compound & space group & case & functional & remark & result \\
\hline
Ti2PdN & R-3m & - & MACE-MPA-0 (machine-learned potential) & without LO-TO splitting & highest phonon wavenumber at q = 0 (without LO–TO splitting) 463 cm-1 \\
PtSn2S6 & C2/m, #12 & two-dimensional crystal, 2 layers thick & HSE06+D3 & - & E_vac − E_CBM 4.53 eV \\